Within CHGNet 0.3.0 (machine-learned potential), CrFeF6 (R-3) (remark: not the ground state) is found to have a speed of sound (shear waves, polycrystal) of 2.816 km/s and a Debye temperature (elastic) of 392.3 K.
Within DFT-r2SCAN, CuAu-ordered Ga0.5Al0.5As (P-4m2, tetragonal) is found to have a calculated Eg^dir of 1.537 eV.
Rb2KInBr4 (P2/m, monoclinic) was studied in r²SCAN+rVV10+SOC, where its average volume per atom equals 37.6 Å³ per atom.
Within rev-vdW-DF2, Cs3RbLi2P2 (Pm, monoclinic) (+3% uniaxial deformation along [100], cell otherwise fixed) is found to have a strain-induced change in total energy of 2.053 meV/atom and a tension-positive uniaxial stress of 0.603 GPa.
In2Ga2As3P (R3m, rhombohedral) was studied in DFT-r2SCAN, where its ρ_calc equals 5.130 g/cm³, its mean NN distance equals 2.469 angstrom, its lattice constant a equals 4.122 angstrom, its length of lattice vector c equals 41.23 angstrom, its mean P NN distance equals 2.315 angstrom and its mean As NN distance equals 2.407 angstrom.
Sr2Ag3Al (Cm, monoclinic) (lattice fixed to that of Sr2Zn3Al) was studied in DFT-HSE06, where its electronic density of states near the Fermi level (within about 0.2 eV) equals 0.497 states/eV per atom.
CaPdTe (I4_1md, tetragonal) was studied in DFT-PBEsol (remark: without LO-TO splitting), where its maximum zone-center phonon frequency (no LO-TO splitting) equals 209 cm^-1.
In the lab, MgSe (zinc blende, F-43m) shows a band gap of 4.05 eV (300 K). rock-salt MgSe (Fm-3m, cubic) was studied in DFT-r2SCAN, where its calculated band-gap energy equals 2.45 eV.
Within DFT-PBEsol, NbPd2 (Cmcm, orthorhombic) (lattice fixed to that of NbNi2) is found to have a bulk resistivity at room temperature of 17.5 μΩ cm.
Na2ZnSnSe2S2 (C2, monoclinic) was studied in AM05+U (remark: doubtful: it includes the strain energy of another functional's geometry), where its ΔE_mix vs. I-42m Na2ZnSnS4 and I-42m Na2ZnSnSe4 equals 2.466 meV/atom.
In the lab, Ta (Im-3m) shows a plasma energy of 6.2 eV. Within AM05, Ta (Im-3m) is found to have an electronic density of states near the Fermi level (within about 0.2 eV) of 1.357 states/eV per atom, a mean carrier speed at the Fermi energy of 5.898 10⁵ m/s, a ħω_p (directional average) of 8.866 eV and a direction-averaged ρλ of 4.229 10⁻¹⁶ Ω m².
Within AM05, HfSi3C4 (P-4m2, tetragonal) is found to have a calculated Eg^dir of 0.845 eV.
CdZn3SeTe3 (Amm2, orthorhombic) was studied in HISS, where its calculated band-gap energy equals 1.50 eV.
Within MACE-MPA-0 (machine-learned potential), ordered CdS0.25Se0.75 (Cm, monoclinic) (remark: without LO-TO splitting) is found to have a maximum zone-center phonon frequency (no LO-TO splitting) of 234 cm^-1.
Ba2LaNbO6 (R-3, rhombohedral) (lattice fixed to that of Ba2LaBiO6) was studied in DFT-r2SCAN, where its lowest optical phonon frequency at Γ (imaginary shown as negative) equals 34.76 cm^-1, its average ε∞ equals 4.456, its orientationally averaged refractive index in the long-wavelength limit equals 2.111 and its birefringence (ne − no) equals -0.017.
Within SCAN, TaH (Cccm, orthorhombic) is found to have an electronic density of states near the Fermi level (within about 0.2 eV) of 0.221 states/eV per atom and a mean carrier speed at the Fermi energy of 6.896 10⁵ m/s.